PBEsol run on AlAs, interstitial P atom, q = -1 (remark: from a small supercell, whose images affect the defect strongly) finished: d(P–As) for the 2nd closest As atom = 3.07 Å, radial P–As force constant k_r (2nd closest neighbouring As atom) = 1.2 eV/Å²